Within r2SCAN, MgNiPt2B in P-62m is found to have a K0 of 190 GPa.
hexagonal La2O2S in P-3m1 was studied in PBE, where its K0 equals 98 GPa.
hexagonal VAuAl in P6₃/mmc (spin polarization neglected) was studied in r2SCAN, where its K0 equals 166 GPa.
Within PBE, TmPd3In2 in P-3m1 is found to have a K0 of 111 GPa.